DFT results

AM05 predicts that cubic AuZn₃ (Pm3̄m) (on the lattice of AuCu3) has a mean Fermi velocity of 13.56 10⁵ m/s. PBEsol gives Ag2CuSn (Pmn21) (-0.8% biaxial strain in the (100) plane) a volume of 16.7 Å³ per atom.